DFT results

α-cristobalite SiO2(101) with 4.9 Q3 silanols (single Si-OH) per nm², reaction O-Ru(EtCp)* + H2O + H2O → O-Ru(OH)* + EtCpH + H2O (co-reactant's ligand exchange; following O-H* + Ru(EtCp)(dmpd) → O-Ru(EtCp)* + Hdmpd; the grafted Ru is bonded to one O and one OH of the surface; dmpd = 2,4-dimethylpentadienyl), slab model with a 1.63 nm² lateral cell
functional: r²SCAN+rVV10
H-O distance at the transition state (a bond that the reaction forms): 1.08 Å
H-C distance at the transition state (a bond that the reaction forms): 1.79 Å
Ru-O distance at the transition state (a bond that the reaction forms): 2.07 Å
O-H distance at the transition state (a bond that the reaction breaks, shorter of two): 1.37 Å
O-H distance at the transition state (a bond that the reaction breaks, longer of two): 1.39 Å
Ru-C distance at the transition state (a bond that the reaction breaks, shortest of 5): 2.11 Å